DFT results

TiIn2Ge (I4/mmm) was studied in r2SCAN, where its volume equals 19.4 Å³ per atom.
Within r2SCAN, BeIn2O4 (I4/mmm, #139) (spin-restricted) is found to have a volume of 9.7 Å³ per atom.
GdIn2O4 (P21/m, #11) was studied in r2SCAN, where its volume equals 14.9 Å³ per atom.
InGaTiO5 (Pnma, #62) was studied in r2SCAN+U, where its volume equals 11.0 Å³ per atom.